Computed values

## Si(110), with one H on each top Si atom, etch step Cl2(g) → Cl (on the site's neighbour Si) + Cl (on the site's own Si), with the surface's Si-Si parted (the first reaction of Cl2 near the Si-Si back bond of (*Si)(*SiH)2SiH), 1.25 nm² cell
HSE06-D3(BJ)//r2SCAN+rVV10 results
remark: its k-points omit Γ, so the gap may be too wide
calculated electronic band gap of the thin slab prior to the step, with surface states included: 2.51 eV
E_HOMO − E_vac of the slab before reaction: -5.54 eV
vacuum-referenced lowest unoccupied eigenvalue of the slab prior to the step: -3.03 eV
calculated band gap of the thin slab at the transition state, including surface states: 1.69 eV
calculated electronic gap of the thin slab model with surface-bound products, counting surface states: 2.48 eV

## α-cristobalite SiO2(101) surface with 4.9 single silanol groups per nm², band of the torsion of OH bonded to Si (mixed with the bend of OH bonded to Si; the higher in wavenumber of 2 such; one mode per cell) at the reacting site after the step Hf-O-H* + SiH(NMe2)3 → Hf-O-SiH(NMe2)2* + HNMe2 (earlier: HfCl4 binds at O-H and loses Cl as HCl, then H2O replaces the grafted group's Cl with OH, releasing HCl (three times)), 1.6 nm² supercell
GGA-PBEsol results
remark: such values missed their lab check in r2SCAN+rVV10; the product may have lower forms
harmonic frequency ω: 920 1/cm

## monoclinic HfO2, Ba_{Hf}–V_{O} center, charge -3, spin 1/2, on the O site with 3 Hf at a mean 2.08 Å, about C1 symmetry, nucleus: Ba with 7 O at 2.39 to 3.08 Å, part of the defect, 3.39 Å from the atom with the most spin
r2SCAN on HSE06 geometries results
remark: the isotropic part lacks core polarization
isotropic ¹³⁷Ba hyperfine coupling a: 0.46 MHz
anisotropic ¹³⁷Ba hyperfine parameter b (A∥ = a + 2b): 9.02 MHz

## ordered AlSb0.5As0.5 [#115], Se_{Sb} defect, alloy with an ordered atomic arrangement
r2SCAN+rVV10 results
QTAIM charge of the Se atom with the defect in the +1 charge state: -1.58 e

## amorphous InGaZnO4 (a-InGaZnO4), O atom (bonded to 1 In, 1 Ga and 2 Zn; 2.96 Å from the defect) at an O vacancy holding one H (charge -1; as H on metal; the missing O was bonded to 1 In and 2 Ga; nearest metals Ga at 1.7 Å, Ga at 1.8 Å, In at 2.4 Å, Zn at 2.8 Å and Zn at 3.2 Å)
HSE06 on r2SCAN geometries results
remark: such values missed their lab check; a learned potential made the glass; metals trap two of the electrons, and in HSE06 such forms are almost never as stable as charge +1
C_Q (e²qQ/h) of ¹⁷O: -1.95 MHz

## hydroxylated α-Al2O3(0001) termination with 15.3 μ-OH/nm², C atom (bonded to O and 2 C; one of 6 alike) of intact adsorbed In(acac)3, at a coverage of 0.73/nm²
HSE06 ΔSCF on r2SCAN+rVV10 geometries results
remark: not checked against measurements; less sure, as electrons probably drifted into a level that the hole pulls down
core-level C 1s binding-energy shift (relative to C bonded to O and 2 C in gaseous In(acac)3): -0.84 eV